Relaxed structures from a DFT study of N on O's site near the interface of Al2O3 on GaN(0001)

They can include metastable forms and reference structures, such as a clean host or a free molecule. Learned potentials proposed many of the starting structures, and made any amorphous part.

A periodic cell (Al52Ga75H4N76O78, charge -1), relaxed in r2SCAN:
285
Lattice="11.4785 0 0 -0.4415 11.47 0 -0.3313 -0.3754 23.6772" pbc="T T T"
N 7.859 5.489 0.047
N 0.795 10.077 0.038
N 8.737 2.45 0.112
N 2.524 3.994 0.062
N 10.948 4.777 0.13
N 6.535 0.164 0.234
N 0.333 1.681 0.189
N 4.747 6.255 0.18
N 6.961 8.548 0.159
N 3.904 9.353 0.198
N 1.681 7.054 0.255
N 10.039 7.828 0.297
N 9.154 10.887 0.279
Ga 5.152 1.475 0.672
Ga 2.157 2.188 0.692
Ga 7.348 3.73 0.675
Ga 4.306 4.456 0.747
Ga 2.542 10.618 0.745
Ga 8.296 0.725 0.849
Ga 10.47 3.001 0.772
Ga 1.225 5.231 0.794
Ga 9.572 5.999 0.807
Ga 6.553 6.744 0.778
Ga 3.478 7.563 0.823
Ga 0.338 8.35 0.835
Ga 5.666 9.822 0.832
Ga 10.965 11.33 0.794
Ga 8.681 9.083 0.886
N 5.173 1.442 2.663
N 2.102 2.203 2.666
N 10.491 2.971 2.721
N 7.384 3.729 2.674
N 4.295 4.489 2.711
N 1.218 5.263 2.738
N 6.52 6.789 2.735
N 2.53 10.623 2.71
N 10.944 11.376 2.736
N 8.276 0.692 2.776
N 9.601 6.017 2.755
N 3.426 7.564 2.759
N 0.343 8.333 2.769
N 8.712 9.095 2.808
N 5.638 9.856 2.767
Ga 3.419 0.939 3.344
Ga 5.627 3.215 3.334
Ga 6.495 0.188 3.371
Ga 0.345 1.698 3.357
Ga 8.713 2.485 3.372
Ga 2.538 3.976 3.36
Ga 10.931 4.75 3.384
Ga 7.827 5.499 3.362
Ga 4.751 6.272 3.359
Ga 1.661 7.045 3.393
Ga 10.046 7.807 3.391
Ga 6.946 8.571 3.41
Ga 3.857 9.36 3.376
Ga 0.784 10.116 3.405
Ga 9.169 10.888 3.401
N 6.496 0.19 5.317
N 3.404 0.945 5.303
N 0.332 1.7 5.311
N 8.718 2.475 5.324
N 5.623 3.229 5.292
N 2.522 3.99 5.317
N 10.922 4.754 5.334
N 7.826 5.522 5.31
N 4.741 6.297 5.31
N 1.644 7.052 5.337
N 10.041 7.818 5.337
N 6.948 8.596 5.35
N 3.846 9.367 5.324
N 0.765 10.118 5.348
N 9.168 10.891 5.345
Ga 4.298 4.506 5.93
Ga 11.37 -0.07 6.002
Ga 8.267 0.686 5.968
Ga 5.164 1.456 5.957
Ga 2.083 2.21 5.982
Ga 10.489 2.965 5.976
Ga 7.384 3.744 5.957
Ga 1.204 5.269 5.982
Ga 9.588 6.032 5.96
Ga 6.511 6.803 5.957
Ga 3.414 7.575 5.95
Ga 0.323 8.332 5.987
Ga 8.726 9.103 5.981
Ga 5.614 9.879 5.966
Ga 2.525 10.641 5.983
N 8.26 0.674 7.912
N 5.143 1.465 7.901
N 2.07 2.221 7.94
N 10.49 2.953 7.924
N 7.381 3.751 7.901
N 4.294 4.526 7.87
N 1.186 5.28 7.941
N 9.573 6.037 7.899
N 6.516 6.829 7.898
N 3.404 7.59 7.893
N 0.316 8.337 7.934
N 8.738 9.111 7.927
N 5.604 9.896 7.908
N 2.506 10.652 7.931
N -0.103 -0.069 7.954
Ga 8.708 2.459 8.543
Ga 5.606 3.243 8.524
Ga 2.545 4.007 8.537
Ga 4.743 6.316 8.496
Ga 6.951 8.635 8.524
Ga 3.836 9.38 8.545
Ga 6.479 0.218 8.569
Ga 3.392 0.957 8.606
Ga 10.864 4.752 8.556
Ga 7.816 5.537 8.563
Ga 1.65 7.079 8.559
Ga 10.033 7.8 8.581
Ga 0.757 10.11 8.616
Ga 9.168 10.901 8.596
Ga 0.324 1.695 8.658
N 4.754 6.346 10.415
N 6.439 0.27 10.51
N 8.697 2.455 10.452
N 5.59 3.26 10.454
N 2.569 4.038 10.485
N 10.823 4.749 10.492
N 7.783 5.543 10.522
N 1.664 7.074 10.526
N 10.028 7.771 10.528
N 6.957 8.691 10.453
N 3.819 9.398 10.479
N 9.191 10.916 10.543
N 3.354 0.969 10.568
N 0.761 10.062 10.574
N 0.334 1.676 10.653
Ga 1.156 5.257 10.947
Ga 7.373 3.72 11.056
Ga 4.351 4.584 11.085
Ga 6.488 6.886 11.073
Ga 3.453 7.609 11.092
Ga 8.744 9.134 11.1
Ga 5.596 9.946 11.08
Ga 8.241 0.7 11.197
Ga 5.102 1.533 11.202
Ga 2.087 2.301 11.226
Ga 10.427 2.954 11.212
Ga 0.299 8.277 11.212
Ga 2.502 10.635 11.206
Ga -0.095 -0.15 11.328
Ga 9.524 6.016 11.26
H 8.187 0.578 12.724
O 0.855 5.2 12.729
O 6.566 7.402 12.835
O 7.277 3.357 12.871
O 4.792 4.769 12.916
O 3.858 7.526 12.892
O 9.039 8.988 12.929
O 5.289 10.026 12.887
O 4.737 1.914 13.033
O 10.21 2.906 13.002
O 2.079 2.766 13.053
O 9.038 6.155 13.119
O 0.176 7.967 13.109
O -0.272 10.746 13.128
O 2.526 10.815 13.081
Al 8.126 7.677 13.662
Al 5.659 3.315 13.769
Al 5.267 8.408 13.805
Al 8.717 2.891 13.899
Al 4.01 6.056 13.906
Al 0.815 6.531 13.892
Al 4.132 10.946 13.999
Al 1.286 4.112 14.094
Al 10.541 9.226 14.064
Al 1.149 11.03 14.344
Al 3.13 2.251 14.403
N 2.353 5.816 14.684
O 8.711 1.306 14.78
O -0.223 5.316 14.91
Al 9.394 5.722 14.864
O 6.971 8.638 14.852
O 5.642 0.446 15.037
O 4.288 3.501 15.03
O 5.072 6.883 15.049
O 4.254 9.441 14.984
O 9.64 7.626 15.096
O 3.22 0.601 15.162
O 0.551 0.723 15.249
O 6.766 2.949 15.222
O 9 4.044 15.183
O 0.711 9.499 15.235
O 9.471 10.276 15.231
Al 10.249 0.542 15.344
O 1.701 3.029 15.45
Al 7.11 1.164 15.617
O 7.54 5.957 15.665
Al 7.979 9.66 15.93
Al 6.498 7.328 16.11
Al 7.499 4.231 16.283
Al 2.468 6.414 16.416
Al 4.604 0.809 16.531
Al 0.756 2.014 16.625
O 7.288 11.082 16.603
Al 4.338 3.915 16.742
Al -0.124 5.214 16.705
Al 4.099 9.144 16.666
O 10.423 1.556 16.79
O 2.685 8.135 16.797
O 0.768 6.715 16.914
Al 0.963 8.81 16.869
O 9.741 5.868 17.02
Al 9.578 7.634 17
O 7.957 8.301 17.088
O 6.213 1.45 17.237
O 3.862 2.305 17.308
O 5.929 4.497 17.364
O 5.361 8.049 17.362
O 10.729 8.891 17.443
O 0.173 3.673 17.489
O 3.211 5.165 17.451
O 4.039 10.729 17.494
O 8.536 3.833 17.783
Al 9.565 2.451 18.003
Al 7.179 0.352 18.106
O 1.567 1.391 18.156
O 1.561 9.75 18.436
O 8.545 1.173 18.747
Al 9.063 5.375 18.725
Al 3.279 2.264 18.968
O 9.68 7.235 19.085
Al 5.089 7.656 19.063
Al 10.275 9.282 19.122
Al 1.566 -0.096 19.159
Al 5.897 4.611 19.181
O 5.941 10.794 19.292
O -0.605 11.007 19.285
Al 0.339 3.49 19.364
O 2.165 3.648 19.419
Al 2.942 5.302 19.373
O 4.664 5.992 19.426
O 8.704 10.124 19.397
Al 4.131 10.623 19.383
O 10.6 2.213 19.456
O 10.714 4.967 19.46
O 1.667 6.612 19.483
O 3.768 8.788 19.452
O 3.417 0.548 19.614
Al 9.911 0.507 19.679
O 4.82 3.248 19.68
O 7.529 5.194 19.717
Al 1.958 8.415 19.66
Al -0.2 6.668 19.856
Al 7.136 9.665 19.877
O 6.507 8.079 19.952
O 0.124 8.496 20.106
O 1.595 -0.326 21.125
O 6.737 2.062 21.349
O 0.527 3.614 21.316
O 3.054 5.13 21.314
O 9.353 0.637 21.411
O 4.002 10.597 21.351
Al 5.241 2.921 21.543
O 2.052 8.614 21.486
O 3.41 2.256 21.553
O 8.961 3.846 21.584
O 5.807 4.752 21.556
O 10.787 6.306 21.589
O 7.25 9.745 21.649
Al 3.17 0.428 21.667
Al 7.596 5.119 21.656
O 8.018 6.905 21.741
Al 2.238 3.624 21.833
O 4.84 7.623 21.761
O 10.03 9.252 21.756
Al 0.485 9.564 21.764
Al 8.351 2.123 21.902
Al 10.607 4.506 21.925
Al 6.633 8.059 21.899
Al 4.484 5.879 21.995
Al 3.673 8.98 22.02
Al 9.624 7.518 22.147
Al 8.774 10.476 22.134
H -0.025 1.289 22.845
H 6.236 -0.243 22.89
H 1.351 6.708 22.912
N 3.088 0.497 23.65
N 5.257 2.853 23.651

A periodic cell (Al52Ga75H4N76O78, charge +1), relaxed in r2SCAN:
285
Lattice="11.4785 0 0 -0.4415 11.47 0 -0.3313 -0.3754 23.6772" pbc="T T T"
N 7.862 5.51 0.029
N 0.798 10.104 0.034
N 8.743 2.467 0.113
N 2.531 4.032 0.086
N 10.961 4.8 0.096
N 6.96 8.569 0.146
N 6.538 0.185 0.234
N 0.341 1.701 0.191
N 4.749 6.282 0.15
N 3.899 9.38 0.181
N 1.683 7.08 0.255
N 10.044 7.848 0.306
N 9.154 10.904 0.295
Ga 5.162 1.501 0.674
Ga 2.16 2.217 0.704
Ga 7.36 3.752 0.673
Ga 2.544 10.645 0.746
Ga 10.481 3.027 0.76
Ga 4.319 4.488 0.753
Ga 1.219 5.261 0.802
Ga 9.582 6.01 0.794
Ga 6.556 6.761 0.765
Ga 3.481 7.585 0.817
Ga 0.344 8.373 0.839
Ga 5.664 9.839 0.826
Ga 10.969 11.351 0.802
Ga 8.299 0.745 0.859
Ga 8.68 9.096 0.893
N 5.186 1.447 2.666
N 2.116 2.209 2.675
N 10.506 2.978 2.716
N 7.397 3.733 2.675
N 4.311 4.497 2.716
N 1.228 5.269 2.746
N 9.614 6.016 2.749
N 6.529 6.79 2.728
N 2.543 10.626 2.711
N 10.958 11.377 2.744
N 8.287 0.694 2.785
N 3.438 7.566 2.756
N 0.357 8.335 2.775
N 8.72 9.092 2.815
N 5.646 9.855 2.763
Ga 3.433 0.938 3.344
Ga 5.641 3.219 3.334
Ga 6.506 0.184 3.368
Ga 0.356 1.701 3.356
Ga 8.731 2.488 3.365
Ga 2.551 3.983 3.361
Ga 10.943 4.752 3.386
Ga 7.841 5.503 3.357
Ga 4.764 6.277 3.362
Ga 1.675 7.047 3.399
Ga 10.059 7.803 3.389
Ga 6.953 8.568 3.409
Ga 3.868 9.358 3.377
Ga 0.799 10.115 3.408
Ga 9.182 10.884 3.398
N 6.515 0.162 5.321
N 3.424 0.921 5.309
N 0.352 1.683 5.317
N 8.745 2.458 5.325
N 5.641 3.213 5.302
N 2.543 3.976 5.326
N 10.945 4.741 5.343
N 7.848 5.511 5.315
N 4.757 6.281 5.322
N 10.064 7.797 5.344
N 3.865 9.342 5.334
N 9.19 10.866 5.347
N 1.665 7.033 5.353
N 6.963 8.573 5.357
N 0.789 10.095 5.355
Ga 8.289 0.663 5.946
Ga 5.187 1.429 5.946
Ga 7.411 3.727 5.94
Ga 4.316 4.492 5.935
Ga -0.084 -0.095 5.99
Ga 2.109 2.19 5.971
Ga 10.515 2.953 5.971
Ga 1.226 5.25 5.992
Ga 9.612 6.013 5.965
Ga 6.526 6.782 5.96
Ga 3.431 7.555 5.966
Ga 0.343 8.311 5.993
Ga 8.744 9.077 5.975
Ga 5.63 9.85 5.971
Ga 2.548 10.614 5.988
N 8.291 0.633 7.898
N 5.177 1.414 7.898
N 2.107 2.18 7.937
N 10.531 2.932 7.935
N 7.423 3.717 7.893
N 4.317 4.496 7.892
N 9.607 6.001 7.92
N 6.528 6.786 7.915
N 3.421 7.549 7.929
N 8.757 9.063 7.931
N 5.621 9.839 7.929
N 2.538 10.598 7.949
N -0.069 -0.117 7.951
N 1.218 5.24 7.973
N 0.343 8.294 7.955
Ga 6.518 0.159 8.545
Ga 8.747 2.414 8.498
Ga 5.644 3.2 8.474
Ga 2.57 3.956 8.549
Ga 7.843 5.506 8.549
Ga 4.76 6.284 8.521
Ga 6.977 8.582 8.532
Ga 3.421 0.907 8.587
Ga 0.362 1.647 8.618
Ga 10.905 4.729 8.581
Ga 1.666 7.036 8.586
Ga 10.061 7.766 8.591
Ga 3.856 9.328 8.58
Ga 0.789 10.063 8.627
Ga 9.197 10.854 8.565
N 8.756 2.391 10.428
N 5.658 3.198 10.401
N 6.498 0.171 10.497
N 2.61 3.952 10.524
N 7.808 5.501 10.518
N 4.757 6.302 10.485
N 6.987 8.608 10.476
N 9.223 10.854 10.511
N 3.397 0.897 10.554
N 0.37 1.615 10.621
N 10.874 4.719 10.566
N 1.67 7.011 10.584
N 10.057 7.727 10.55
N 3.835 9.311 10.559
N 0.8 10.001 10.601
Ga 7.433 3.67 10.971
Ga 4.405 4.493 11.031
Ga 1.225 5.196 11.034
Ga 5.171 1.451 11.112
Ga 10.477 2.888 11.086
Ga 6.513 6.823 11.111
Ga 3.429 7.522 11.14
Ga 8.771 9.088 11.091
Ga 5.637 9.856 11.087
Ga 8.289 0.626 11.161
Ga 2.13 2.197 11.233
Ga 2.528 10.596 11.244
Ga 9.525 5.997 11.288
Ga 0.312 8.226 11.275
Ga -0.517 11.265 11.287
H 8.33 0.561 12.697
O 7.463 3.251 12.793
O 5.031 4.624 12.843
O 4.949 1.795 12.911
O 1.128 5.07 12.855
O 6.501 7.324 12.901
O 9.015 8.99 12.934
O 5.314 9.861 12.909
O 10.408 2.908 13.021
O 1.84 2.511 13.088
O 8.942 6.126 13.125
O -0.272 10.769 13.102
O 2.574 10.868 13.149
O 3.754 7.316 13.151
O 0.162 7.905 13.175
Al 5.841 3.149 13.545
Al 0.426 3.657 13.712
Al 8.121 7.669 13.677
Al 8.815 2.842 13.851
Al 5.297 8.296 13.94
Al 4.208 10.832 13.933
Al 0.863 6.456 14.006
Al 10.55 9.235 14.045
Al 4.27 5.597 14.086
N 2.757 6.697 14.195
Al 1.559 -0.222 14.293
Al 2.73 2.599 14.632
O 11.025 5.103 14.599
O 8.618 1.316 14.765
Al 9.33 5.695 14.905
O 6.946 8.579 14.911
O 5.493 0.421 15.047
O 3.904 3.982 14.999
O 4.258 9.369 15.03
O 8.867 3.975 15.146
O 9.617 7.624 15.075
O 0.393 0.885 15.164
O 6.498 2.984 15.201
O 5.124 6.7 15.215
O 0.741 9.757 15.236
O 9.449 10.257 15.248
O 2.993 0.964 15.281
Al 10.132 0.521 15.382
O 1.212 3.329 15.385
Al 6.987 1.155 15.593
O 7.614 5.948 15.79
O 1.086 6.34 15.914
Al 7.964 9.639 15.966
Al 2.781 6.723 16.141
Al 6.561 7.307 16.244
Al 7.422 4.2 16.289
Al 0.075 4.929 16.337
Al 4.467 0.933 16.496
O 7.226 11.086 16.572
Al 0.586 2.007 16.669
Al 4.095 9.256 16.749
O 10.301 1.477 16.849
Al 4.333 4.121 16.75
O 10.038 5.818 16.9
O 2.586 8.309 16.874
Al 1.028 9.253 16.871
Al 9.667 7.569 16.971
O 8.023 8.278 17.11
O 6.151 1.481 17.201
O 3.824 2.506 17.245
O 3.242 5.428 17.317
O 5.93 4.564 17.393
O 5.343 8.11 17.38
O 10.869 8.816 17.41
O 0.023 3.605 17.522
O 3.957 10.856 17.481
O 8.532 3.872 17.738
Al 9.547 2.494 18.044
Al 7.134 0.398 18.088
O 1.52 1.44 18.105
O 1.559 9.941 18.478
Al 9.12 5.368 18.665
O 8.482 1.222 18.766
O 9.692 7.195 18.947
Al 3.337 2.401 18.966
Al 5.06 7.718 19.099
Al 10.284 9.344 19.053
Al 1.529 0.049 19.22
Al 5.907 4.673 19.241
O -0.635 11.062 19.241
O 2.162 3.766 19.266
Al 2.888 5.427 19.292
O 1.588 6.703 19.318
O 8.687 10.136 19.32
O 5.901 10.82 19.26
Al 0.331 3.507 19.374
O 4.631 6.043 19.406
O 3.729 8.864 19.393
Al 4.081 10.716 19.393
O 10.576 2.223 19.492
O 10.698 4.961 19.529
O 3.392 0.679 19.604
Al 1.91 8.5 19.613
Al 9.862 0.53 19.675
O 4.841 3.28 19.669
O 7.569 5.223 19.694
Al -0.234 6.7 19.83
O 6.506 8.119 19.938
Al 7.123 9.712 19.865
O 0.08 8.548 20.061
O 1.561 -0.239 21.129
O 6.736 2.097 21.346
O 0.569 3.637 21.29
O 3.006 5.213 21.269
O 3.948 10.656 21.32
O 9.331 0.645 21.406
O 2.023 8.671 21.435
O 5.803 4.806 21.494
O 3.402 2.34 21.55
Al 5.248 2.957 21.561
O 8.965 3.867 21.58
Al 7.616 5.153 21.639
O 10.793 6.366 21.571
O 7.248 9.785 21.632
Al 3.147 0.507 21.687
O 8.026 6.946 21.725
O 4.818 7.677 21.716
O 10.025 9.291 21.758
Al 0.461 9.619 21.765
Al 8.351 2.15 21.904
Al 2.246 3.702 21.88
Al 10.619 4.539 21.871
Al 6.633 8.094 21.89
Al 4.462 5.927 21.962
Al 3.643 9.029 22.007
Al 9.627 7.556 22.164
Al 8.765 10.502 22.157
H -0.007 1.303 22.847
H 6.248 -0.216 22.891
H 1.344 6.728 22.912
N 5.264 2.884 23.646
N 3.091 0.535 23.65

A periodic cell (Al52Ga75H4N76O78, charge +2, net moment 1 μB), relaxed in r2SCAN:
285
Lattice="11.4785 0 0 -0.4415 11.47 0 -0.3313 -0.3754 23.6772" pbc="T T T"
N 7.863 5.5 0.05
N 0.794 10.091 0.042
N 8.738 2.462 0.112
N 2.525 4.004 0.086
N 10.951 4.792 0.119
N 6.539 0.175 0.234
N 0.336 1.69 0.191
N 4.752 6.265 0.171
N 6.966 8.555 0.157
N 3.908 9.367 0.192
N 1.686 7.064 0.251
N 10.046 7.835 0.291
N 9.155 10.891 0.286
Ga 5.157 1.486 0.668
Ga 2.158 2.194 0.696
Ga 7.352 3.742 0.667
Ga 4.309 4.472 0.745
Ga 2.543 10.628 0.737
Ga 8.3 0.737 0.842
Ga 10.474 3.016 0.756
Ga 1.221 5.245 0.791
Ga 9.577 6.01 0.796
Ga 6.554 6.754 0.768
Ga 3.483 7.575 0.808
Ga 0.343 8.361 0.824
Ga 5.67 9.831 0.819
Ga 10.966 11.34 0.79
Ga 8.686 9.087 0.878
N 5.187 1.441 2.668
N 2.115 2.201 2.675
N 10.506 2.974 2.718
N 7.399 3.73 2.677
N 4.308 4.491 2.715
N 1.231 5.264 2.741
N 6.533 6.788 2.734
N 2.543 10.621 2.71
N 10.958 11.376 2.74
N 8.291 0.694 2.776
N 9.617 6.017 2.754
N 3.44 7.562 2.754
N 0.359 8.331 2.767
N 8.728 9.092 2.808
N 5.652 9.856 2.762
Ga 3.436 0.933 3.34
Ga 5.645 3.213 3.329
Ga 6.513 0.185 3.364
Ga 0.357 1.697 3.355
Ga 8.734 2.485 3.365
Ga 2.551 3.973 3.356
Ga 10.947 4.748 3.383
Ga 7.847 5.497 3.355
Ga 4.767 6.271 3.354
Ga 1.677 7.042 3.39
Ga 10.065 7.803 3.386
Ga 6.963 8.568 3.401
Ga 3.874 9.355 3.367
Ga 0.8 10.111 3.399
Ga 9.185 10.885 3.392
N 6.521 0.182 5.315
N 3.425 0.936 5.302
N 0.35 1.693 5.317
N 8.744 2.47 5.323
N 5.645 3.224 5.292
N 2.541 3.983 5.318
N 10.946 4.748 5.339
N 7.851 5.517 5.309
N 4.761 6.29 5.31
N 1.665 7.041 5.341
N 10.066 7.808 5.338
N 6.969 8.588 5.345
N 3.868 9.356 5.321
N 0.786 10.105 5.346
N 9.189 10.883 5.343
Ga 5.185 1.449 5.947
Ga 4.313 4.501 5.928
Ga 11.392 -0.08 5.995
Ga 8.289 0.684 5.961
Ga 2.104 2.203 5.978
Ga 10.51 2.964 5.981
Ga 7.408 3.74 5.95
Ga 1.225 5.261 5.992
Ga 9.611 6.026 5.966
Ga 6.53 6.797 5.95
Ga 3.431 7.569 5.954
Ga 0.345 8.323 5.991
Ga 8.747 9.095 5.973
Ga 5.633 9.872 5.959
Ga 2.545 10.631 5.977
N -0.067 -0.095 7.948
N 8.299 0.665 7.91
N 5.179 1.445 7.89
N 2.102 2.199 7.937
N 10.526 2.947 7.939
N 7.423 3.735 7.895
N 4.318 4.508 7.869
N 9.612 6.018 7.912
N 6.547 6.81 7.891
N 3.429 7.57 7.9
N 0.352 8.31 7.942
N 8.771 9.089 7.919
N 5.634 9.877 7.903
N 2.538 10.627 7.923
N 1.222 5.256 7.96
Ga 8.746 2.446 8.547
Ga 5.646 3.227 8.504
Ga 4.776 6.296 8.496
Ga 6.986 8.611 8.519
Ga 3.869 9.356 8.55
Ga 6.519 0.196 8.557
Ga 3.43 0.927 8.594
Ga 0.358 1.667 8.644
Ga 2.579 3.974 8.556
Ga 10.909 4.743 8.585
Ga 7.851 5.522 8.564
Ga 1.683 7.05 8.587
Ga 10.07 7.782 8.591
Ga 0.797 10.08 8.621
Ga 9.202 10.876 8.583
N 5.643 3.25 10.419
N 4.788 6.32 10.411
N 6.993 8.667 10.441
N 6.496 0.244 10.495
N 3.403 0.928 10.541
N 8.748 2.445 10.478
N 2.609 3.977 10.514
N 10.874 4.742 10.545
N 7.82 5.53 10.518
N 10.069 7.751 10.535
N 3.855 9.372 10.483
N 9.228 10.885 10.521
N 0.356 1.641 10.632
N 1.699 7.03 10.563
N 0.807 10.023 10.576
Ga 1.221 5.215 11.013
Ga 7.398 3.719 11.059
Ga 4.389 4.554 11.075
Ga 6.517 6.87 11.083
Ga 3.489 7.586 11.108
Ga 8.773 9.114 11.104
Ga 5.635 9.921 11.073
Ga 8.282 0.669 11.186
Ga 5.155 1.52 11.173
Ga 2.131 2.219 11.235
Ga 10.476 2.932 11.159
Ga 2.54 10.617 11.225
Ga 9.537 6.021 11.291
Ga 0.334 8.248 11.256
Ga -0.508 11.282 11.313
H 8.325 0.578 12.716
O 1.026 5.03 12.829
O 6.612 7.4 12.83
O 4.815 1.933 12.933
O 7.331 3.357 12.87
O 4.832 4.77 12.894
O 3.913 7.499 12.893
O 9.083 8.978 12.921
O 5.345 9.998 12.88
O 1.838 2.478 13.066
O 10.387 3 13.083
O 9.051 6.136 13.137
O 0.203 7.893 13.142
O -0.241 10.737 13.093
O 2.564 10.846 13.094
Al 5.62 3.299 13.746
Al 8.162 7.685 13.68
Al 0.486 3.6 13.813
Al 5.319 8.384 13.824
Al 8.725 2.901 13.901
Al 4.09 6.039 13.918
Al 0.776 6.405 13.912
Al 4.174 10.888 13.943
Al 10.574 9.231 14.078
Al 1.138 11.175 14.317
Al 2.823 2.431 14.567
O 8.648 1.325 14.746
N 2.427 6.22 14.765
O -0.3 5.248 14.854
Al 9.331 5.737 14.934
O 6.984 8.636 14.856
O 5.526 0.476 15.011
O 4.116 3.63 14.987
O 5.134 6.872 15.039
O 4.25 9.416 14.974
O 9.656 7.629 15.105
O 0.405 0.818 15.169
O 3.027 0.764 15.223
O 6.655 2.978 15.226
O 8.984 4.011 15.197
O 0.711 9.661 15.235
O 9.445 10.252 15.219
Al 10.136 0.508 15.378
O 1.342 3.177 15.385
Al 7.02 1.17 15.598
O 7.534 5.942 15.642
Al 7.966 9.65 15.958
Al 6.519 7.327 16.135
Al 7.463 4.223 16.298
Al 4.494 0.841 16.502
Al 2.369 6.478 16.603
O 7.256 11.105 16.568
Al 0.605 1.974 16.654
Al 4.341 3.981 16.729
Al -0.188 5.045 16.657
Al 4.054 9.148 16.664
O 10.314 1.416 16.866
O 2.55 8.222 16.856
Al 0.974 9.161 16.903
O 9.703 5.824 16.968
Al 9.629 7.611 17.036
O 0.714 6.435 17.061
O 7.973 8.273 17.089
O 6.136 1.444 17.209
O 3.804 2.379 17.261
O 5.316 8.046 17.35
O 5.921 4.539 17.363
O 10.77 8.917 17.437
O -0.055 3.531 17.53
O 3.233 5.205 17.468
O 3.964 10.751 17.455
O 8.492 3.817 17.786
Al 9.559 2.461 18.043
Al 7.139 0.381 18.089
O 1.514 1.402 18.125
O 1.562 9.877 18.492
Al 9.051 5.362 18.706
O 8.481 1.198 18.781
Al 3.27 2.319 18.944
O 9.702 7.228 19.006
Al 5.07 7.679 19.069
Al 10.266 9.307 19.123
Al 1.524 -0.009 19.226
Al 5.886 4.643 19.188
O 5.896 10.801 19.253
O -0.634 11.024 19.321
Al 0.296 3.463 19.408
O 2.118 3.67 19.377
Al 2.933 5.311 19.402
O 3.746 8.817 19.436
O 8.677 10.126 19.371
Al 4.083 10.659 19.355
O 10.556 2.19 19.527
O 10.69 4.953 19.481
O 4.654 6.016 19.457
O 1.697 6.646 19.506
O 3.392 0.616 19.609
Al 9.853 0.5 19.688
O 4.791 3.281 19.663
O 7.524 5.214 19.71
Al 1.945 8.451 19.662
Al -0.181 6.666 19.804
O 6.497 8.1 19.943
Al 7.102 9.697 19.87
O 0.116 8.509 20.081
O 1.575 -0.266 21.152
O 0.527 3.612 21.333
O 3.046 5.126 21.323
O 3.98 10.63 21.333
O 9.316 0.632 21.425
O 6.716 2.077 21.357
Al 5.227 2.942 21.531
O 2.036 8.664 21.485
O 3.412 2.287 21.576
O 8.95 3.86 21.588
O 5.806 4.762 21.551
Al 7.597 5.132 21.636
O 10.793 6.328 21.561
O 7.232 9.762 21.645
Al 3.169 0.463 21.669
O 8.02 6.919 21.735
O 10.026 9.266 21.749
O 4.831 7.646 21.76
Al 0.471 9.598 21.758
Al 8.34 2.133 21.888
Al 2.23 3.634 21.862
Al 10.6 4.529 21.896
Al 6.631 8.07 21.88
Al 4.482 5.897 21.972
Al 3.666 9.01 22.004
Al 9.632 7.527 22.133
Al 8.759 10.478 22.138
H -0.015 1.294 22.846
H 6.24 -0.227 22.888
H 1.349 6.715 22.907
N 3.093 0.511 23.66
N 5.261 2.866 23.663
